DFT results

Fe$_{2}$CoNiB$_{2}$ (Fmm2, orthorhombic) / r²SCAN+rVV10 (remark: doubtful: it includes the strain energy of another functional's geometry) / formation energy: -0.22 eV/atom
ordered InP$_{0.6}$As$_{0.4}$ (Cm, monoclinic), uniaxial strain ε = -0.5% along [001] / PET-OMAD-S (machine-learned potential) / volume: 26.4 Å³/atom
KTaO3 (Pm-3m), -1.2% biaxial strain in the (001) plane / DFT-PBEsol / energy relative to the unstrained cell: 6.363 meV/atom / mean in-plane stress, positive in tension: -6.533 GPa
HfW$_{5}$N$_{6}$ (C2/m, monoclinic) / PET-OMat-S (machine-learned potential) / bulk modulus: 247 GPa
Sr$_{3}$AsCl$_{3}$ (Pm$\bar{3}$m, cubic) / PET-OMat-S+D3(BJ) (machine-learned potential) / formation energy: -2.23 eV/atom
ordered LiTa$_{0.5}$Nb$_{0.5}$O$_{3}$ (R$\bar{3}$, rhombohedral), uniaxial strain ε = +1.5% along [0001] / DFT (LDA) / theoretical smallest direct gap: 2.852 eV
D022 TaAl$_{3}$, uniaxial strain ε = -2% along [110] / PET-OMat-S (machine-learned potential) / lowest optical phonon at the zone centre (negative if imaginary): 164.5 cm⁻¹
Ti$_{4}$Co$_{7}$Ge$_{6}$ (Im$\bar{3}$m, cubic), uniaxial strain ε = +2% along [111] / DFT-PBEsol / lattice constant a: 7.585 Å / density: 7.915 g/cm³ / mean distance to the nearest neighbour: 2.428 Å / shortest distance from Ti to its first shell of neighbours: 2.657 Å / longest distance from Ti to its first shell of neighbours: 2.762 Å / mean transverse strain: -0.460 %
AlInO$_{3}$ (R3c, rhombohedral), at a pressure of 15 GPa / HSE06@PBE / theoretical smallest direct gap: 4.118 eV
ordered WSe$_{1.5}$Te$_{0.5}$, freestanding sheet, in-plane uniaxial ε = +1.5%, ⊥ shortest lattice translation / DFT-PBE / transverse strain in the plane: -0.259 %
L12 Ni$_{3}$Fe / DFT-r2SCAN / net magnetic moment: 1.31 μB/atom; vs measured: saturation moment per atom = 1.2 μB (Cu3Au type, ordered, approximate)
Ti<sub>2</sub>BiScO<sub>6</sub> (R3, rhombohedral) / DFT-PBEsol / density: 6.362 g/cm³ / mean distance to the nearest neighbour: 2.040 Å / lattice constant a: 5.404 Å / lattice constant c: 13.80 Å / mean distance from the Ti site to its 6 nearest neighbours: 2.029 Å
KN$_{3}$ (P4/mmm, tetragonal) / PET-OMAD-S (machine-learned potential) / lowest optical phonon at the zone centre (negative if imaginary): 92.40 cm⁻¹
InGa$_{2}$Al$_{3}$As$_{6}$ (Cm, monoclinic), -0.5% (001) biaxial strain / DFT-PBEsol / longest distance from Ga to its first shell of neighbours: 2.488 Å / strain normal to the (001) plane: 0.277 %
ordered Sc$_{0.5}$In$_{0.5}$N (P4/mmm, tetragonal), at a pressure of 6 GPa / DFT-PBE / elastic constant C33: 329.3 GPa / elastic constant C44: 129.2 GPa
CuAlTe2 (R-3m) / DFT-PBE / density: 6.319 g/cm³ / mean distance to the nearest neighbour: 2.825 Å / lattice constant a: 4.009 Å / lattice constant c: 19.59 Å / mean distance from the Al site to its 6 nearest neighbours: 2.846 Å; vs measured: CuAlTe2 (chalcopyrite, I-42d): density = 5.5 g/cm³